Formula & System & Functional & Remark & Thermodynamic threshold energy at 0 K [eV] \\
\hline
dissociative ionization of gaseous RuF(CO) into Ru(CO) + F⁺ + 2 e⁻ by electron impact & - & ωB97M-V//ωB97X-D3(BJ) & not checked against measurements & 21.75 \\
dissociative electron ionisation of an isolated MoH(CO) molecule into MoH⁺, neutral CO and 2 outgoing electrons & - & r2SCAN-D4//ωB97X-D3(BJ) & not checked against measurements & 8.95 \\
gas-phase dissociative electron attachment e⁻ + GeHMe2Cl → GeHMe2 + Cl⁻ & - & PBE0-D3(BJ)//ωB97X-D3(BJ) & not checked against measurements & 0.82 \\
process e⁻ + In(SiCl$_{3}$)Cl$_{2}$ → InCl$_{2}$ + SiCl$_{3}$⁻ (dissociative attachment, gas phase) & - & r2SCAN-D4//ωB97X-D3(BJ) & not checked against measurements & -0.41 \\
gas-phase dissociative ionization e⁻ + TaF5(py) → TaF5 + pyridine⁺ + 2 e⁻ & py: pyridine & ωB97M-V//ωB97X-D3(BJ) & not checked against measurements & 10.59 \\
dissociative ionization of gaseous AlBrI$_{2}$ into AlBrI + I⁺ + 2 e⁻ by electron impact & - & r2SCAN-D4//ωB97X-D3(BJ) & not checked against measurements & 13.66 \\
gas-phase dissociative electron attachment e⁻ + V(NEtMe)2 → V(NEtMe)⁻ + NEtMe & - & r2SCAN-D4//ωB97X-D3(BJ) & not checked against measurements & 2.66 \\
process e⁻ + AsO(OH)$_{2}$ → AsO(OH) + OH⁻ (dissociative attachment, gas phase) & - & CCSD(T)//ωB97X-D3(BJ) & not checked against measurements & -0.28 \\